1. rhombohedral Bi [R-3m], Be substituting for Bi, 1 in 32: GGA-PBEsol (remark: doubtful: it relaxed to a cell whose proportions differ from the given one's by over 8%) density of states within about 0.4 eV of the Fermi level 0.338 states/eV per atom
2. monoclinic Cr$_3$CoTe$_8$ [No. 12], free-standing 2D crystal, layer count 1: PBEsol+DMFT largest lasting moment of a d shell in the paramagnet 3.097 μB, largest instantaneous moment of a d shell 3.365 μB